| crystal | space group | theory | result | measured |
|---|---|---|---|---|
| CuGaTeS | Cc | r²SCAN+rVV10 | magnetic moment 0.00 μB per atom | - |
| Pd3PbSn5 | P4/nmm | r2SCAN meta-GGA | volume 23.3 Å³ per atom | - |
| Ni3W7O20 | Cmmm | r2SCAN meta-GGA | highest magnetic moment on any atom 1.55 Bohr magnetons; saturation magnetic polarisation J_s 0.00 T; FM stabilisation energy against the most favourable competing order -15 meV per magnetic atom | - |
| NbN | P-62m | r2SCAN meta-GGA | mass density 7.74 g/cc; decomposition energy (negative if stable) -101 meV atom⁻¹; cohesive energy E_c 6.93 eV atom⁻¹; DOS at E_F 0.12 per eV per atom | NbN (phase not stated): density = 8.4 g/cm³ (298 K), cohesive energy = 347 kcal/mol |